Simulation summary

[DFT-r2SCAN] ThSi2-type GdSi2: net moment = 0.00 μB/atom
[DFT-r2SCAN] PuPaRb2O6 (space group P4/mmm): net moment = 0.00 μB/atom
[r²SCAN+rVV10] RePCl9 (space group P-1): net moment = 0.00 μB/atom
[DFT-r2SCAN] ReNa2F7 (space group C2/c): net moment = 0.00 μB/atom
[r²SCAN+U+rVV10] Mn3F8 (space group Cc): net moment = 1.18 μB/atom
[r²SCAN+U+rVV10] MnAl2I6Br2 (space group C2/m): net moment = 0.00 μB/atom
[DFT-r2SCAN] Ti2AlTe4 (space group C2/m): net moment = 0.40 μB/atom
[r²SCAN+U+rVV10] MnK2Br5 (space group I4mm): net moment = 0.50 μB/atom
[r²SCAN+rVV10] PuAuTlSe3 (space group Cmcm): net moment = 0.67 μB/atom
[DFT-r2SCAN] GdLa2O3 (space group P-3m1): net moment = 0.00 μB/atom
[r²SCAN+rVV10] FePS3 (space group P-1): net moment = 0.00 μB/atom
[r²SCAN+U] V2Cr2OF6 (space group Fd-3m): net moment = 1.00 μB/atom
[DFT-r2SCAN] RhFr4O5 (space group I4): net moment = 0.00 μB/atom
[DFT-r2SCAN] Bi6CoZr10 (space group P-31m): net moment = 0.00 μB/atom
[DFT-r2SCAN] Sc3MnCa3Se8 (space group R-3m): net moment = 0.00 μB/atom
[DFT-r2SCAN] Ga3HfSc5 (space group P6_3/mcm): net moment = 0.35 μB/atom
[DFT-r2SCAN] CaHf2Ni9 (space group R-3m): net moment = 0.12 μB/atom
[r²SCAN+rVV10] KAc2US6 (space group R3): net moment = 0.10 μB/atom
[r²SCAN+U] NaFeP2O6F2 (space group P21/c): net moment = 0.00 μB/atom
[r²SCAN+rVV10] Mn2TeSe3 (space group P-3m1): net moment = 1.02 μB/atom
[r²SCAN+rVV10] K2Na2NpS4 (space group C2/m): net moment = 0.00 μB/atom
[DFT-r2SCAN] CuPt14Co (space group Amm2): net moment = 0.00 μB/atom
[r²SCAN+rVV10] FeBaSi (space group Cmcm): net moment = 0.00 μB/atom
[r²SCAN+rVV10] ZnAu3Ba8 (space group R-3m): net moment = 0.05 μB/atom